| Crystal | Symmetry | System | Theory | Remark | Result |
|---|---|---|---|---|---|
| Ba$_4$ZrTi$_3$O$_{12}$ | Im-3m, #229 | - | PET-MAD-S 1.6+D3(BJ) (machine-learned potential) | - | volume per atom 13 A^3/atom |
| WGeSi | I4mm, #107 | - | SCAN | doubtful: it includes the strain energy of another functional's geometry | ΔH$_f$ -0.1 eV/atom |
| Ti8Al4CN3 | P-3m1 | Ga substituting for Al (site 1 of 2), 25% Ga | r²SCAN | - | density of states within about 0.4 eV of the Fermi energy 0.415 states/eV per atom |
| LuBi | - | film, in (001) orientation,, thickness ≈ 12 Å, As substituted for the outermost Bi | GGA-PBEsol | - | vacuum work function 3.7 eV |
| CdZn$_2$S$_3$(100) surface | I-4m2, #119 | 7.9 Å thick layer | LDA | - | E$_{vac}$ − E$_{CBM}$ 3.8 eV |
| PtAu(11-20) surface | P-6m2, #187 | 7.0 Å thick layer | WC | - | vacuum work function 5.2 eV |
| InGa$_2$P$_3$(110) surface | Cmc2$_1$, #36 | 7.7 Å thick layer | GGA-PBEsol | - | surface formation energy 0.7 J m⁻² |
| BaHfN2 | R3m | (11-20) surface, 3.6 Å film | optB88-vdW | - | ionization potential 2.7 eV |